DFT results

The reaction Mo(MeCp)(CO)2(NO) → O* + C8H7MoNO2* (Mo(MeCp)(CO)2(NO) = dicarbonyl(methylcyclopentadienyl)(nitrosyl)molybdenum) at a full inhibitor layer of butanethiol (bound by BuSH → C4H9S* + ½ H2; 5.6 per nm²), less one molecule per cell, on pristine (100) surface of TiN (cell footprint 1.78 nm²) was studied in r2SCAN+rVV10 (remark: an unconfirmed saddle; the reference layer relaxed to a lower form), where its reacting N-O distance at the transition state equals 1.77 Å, its reacting N-Ti distance at the transition state equals 1.84 Å and its reacting O-Ti distance at the transition state equals 2.20 Å.